Simulation summary

Q: What does TASK give for a neutral Se-on-S antisite (site 1 of 2) in Pb6S2Se3Te (P3m1) (36-atom cell)?
A: The computed largest gap near E_F is 1.415 eV and the computed energy of the lowest unoccupied state relative to the highest occupied state is 1.415 eV.